First-principles data

r2SCAN predicts that Li2OsPt in P-6m2 has a ΔEf of -0.2 eV per atom. r2SCAN predicts that RbNaSiO3 in Aea2 has a ΔEf of -2.5 eV per atom.